tetragonal NbO6ScSr2 (P4/mmm, #123)
functional: r2SCAN
lowest zone-centre optic mode frequency (negative when imaginary): -161.9 cm⁻¹

tetragonal Ge5N8Si (I-4, #82), sheared by +6.75% between the [100] and [001] axes
functional: r2SCAN
lowest zone-centre optic mode frequency (negative when imaginary): 159.0 cm⁻¹
one-third of the trace of the high-frequency dielectric tensor: 5.187
directionally averaged long-wavelength refractive index: 2.278

orthorhombic HfSi (Cmmm, #65)
functional: PET-OMat-S (machine-learned potential)
remark: doubtful: it relaxed to a cell whose proportions differ from the given one's by over 8%
lowest zone-centre optic mode frequency (negative when imaginary): 131.7 cm⁻¹

coesite (O2Si), under biaxial strain of -3% in the (001) plane
functional: non-SCC DFTB (tight binding)
lowest zone-centre optic mode frequency (negative when imaginary): 84.98 cm⁻¹

orthorhombic Si3Sn (Fmm2, #42), under biaxial strain of +1.5% in the (010) plane
functional: PBEsol
lowest zone-centre optic mode frequency (negative when imaginary): 91.02 cm⁻¹

trigonal AlGaNSb (P3m1, #156)
functional: PBEsol
lowest zone-centre optic mode frequency (negative when imaginary): 41.55 cm⁻¹

rhombohedral GaInSe2 (R3m, #160), biaxially strained by +2% in the (0001) plane, cell otherwise fixed
functional: PET-MAD-S 1.6+D3(BJ) (machine-learned potential)
lowest zone-centre optic mode frequency (negative when imaginary): 45.27 cm⁻¹

rhombohedral AsCd2I (R3m, #160)
functional: PBE+D3(BJ)
lowest zone-centre optic mode frequency (negative when imaginary): 28.56 cm⁻¹

rhombohedral S2Se3TeZr3 (R3, #146)
functional: PET-OMAD-S (machine-learned potential)
lowest zone-centre optic mode frequency (negative when imaginary): 69.45 cm⁻¹

alpha-TiNBr (Pmmn), +1.5% biaxial strain in the (001) plane
functional: LDA
lowest zone-centre optic mode frequency (negative when imaginary): 76.41 cm⁻¹

monoclinic SbScSeTe2 (Cm, #8)
functional: PET-MAD-S 1.6+D3(BJ) (machine-learned potential)
lowest zone-centre optic mode frequency (negative when imaginary): 43.10 cm⁻¹

Ruddlesden-Popper Ba2O4Zr (I4/mmm, #139)
functional: PBE
lowest zone-centre optic mode frequency (negative when imaginary): 78.15 cm⁻¹
one-third of the trace of the high-frequency dielectric tensor: 4.486
directionally averaged long-wavelength refractive index: 2.118
optical anisotropy Δn (ne − no): 0.028

tetragonal KNb2O6Sc (I-42m, #121)
functional: MACE-MPA-0 (machine-learned potential)
lowest zone-centre optic mode frequency (negative when imaginary): -207.0 cm⁻¹

trigonal Ag3AsLi3P (P3m1, #156)
functional: MACE-MPA-0 (machine-learned potential)
lowest zone-centre optic mode frequency (negative when imaginary): 45.50 cm⁻¹

monoclinic CoNi3SiV3 (Pm, #6)
functional: MACE-MPA-0 (machine-learned potential)
lowest zone-centre optic mode frequency (negative when imaginary): 91.17 cm⁻¹

Ag3Cu3Sn2 (Amm2)
functional: SevenNet-0 (machine-learned potential)
lowest zone-centre optic mode frequency (negative when imaginary): 33.20 cm⁻¹